DFT results

Task: estimate the MACE-MPA-0 (machine-learned potential) result for Y2Ru6Al3B (P-6m2).
Answer: lowest optical phonon at the zone centre (negative if imaginary) -72.52 cm⁻¹

Task: estimate the PET-OMat-S (machine-learned potential) result for V2MnAl (P4_2/mmc).
Answer: lowest optical phonon at the zone centre (negative if imaginary) 115.8 cm⁻¹

Q: What does SevenNet-l3i5 (machine-learned potential) give for TaRhGa (Pnma)?
A: The lowest optical phonon at the zone centre (negative if imaginary) is 52.20 cm⁻¹.

Q: What does PET-OMat-S (machine-learned potential) give for Fe2PtAl3 (P4/mmm)?
A: The lowest optical phonon at the zone centre (negative if imaginary) is 103.8 cm⁻¹.

Task: estimate the PET-MAD-S 1.6 (machine-learned potential) result for Ag3Al5 (Pmmm).
Answer: lowest optical phonon at the zone centre (negative if imaginary) 57.47 cm⁻¹

Q: What does EAM (force field) give for CoPtFe6 (P-6m2) (remark: not the ground state)?
A: The lowest optical phonon at the zone centre (negative if imaginary) is 83.66 cm⁻¹.

Q: What does PET-OMAD-S (machine-learned potential) give for ordered WSi1.5Ge0.5 (Amm2)?
A: The lowest optical phonon at the zone centre (negative if imaginary) is 145.3 cm⁻¹.

Task: estimate the PET-OMat-S (machine-learned potential) result for Ir3Al3Si (R-3m).
Answer: lowest optical phonon at the zone centre (negative if imaginary) -67.69 cm⁻¹

Q: What does PET-OMat-S (machine-learned potential) give for CuAu5Ga2Bi2 (P3m1)?
A: The lowest optical phonon at the zone centre (negative if imaginary) is 10.92 cm⁻¹.

Task: estimate the PET-OMat-S (machine-learned potential) result for TaNbGe (P-62m).
Answer: lowest optical phonon at the zone centre (negative if imaginary) -46.11 cm⁻¹

Q: What does PET-OMAD-S (machine-learned potential) give for ordered Ga0.5In0.5Bi (Ama2)?
A: The lowest optical phonon at the zone centre (negative if imaginary) is 15.62 cm⁻¹.

Task: estimate the SevenNet-0 (machine-learned potential) result for Cd7S3Te4 (R3m).
Answer: lowest optical phonon at the zone centre (negative if imaginary) 15.82 cm⁻¹

Task: estimate the EAM (force field) result for WPd7 (I4/mmm).
Answer: lowest optical phonon at the zone centre (negative if imaginary) 87.02 cm⁻¹

Q: What does PET-OMat-S (machine-learned potential) give for KRuF6 (R-3)?
A: The lowest optical phonon at the zone centre (negative if imaginary) is 44.93 cm⁻¹.

Task: estimate the PET-OMat-S (machine-learned potential) result for Tl2NaSmCl6 (Fm-3m).
Answer: lowest optical phonon at the zone centre (negative if imaginary) -63.96 cm⁻¹

Task: estimate the PBEsol result for FeGe2 (C2/m).
Answer: lowest optical phonon at the zone centre (negative if imaginary) 113.8 cm⁻¹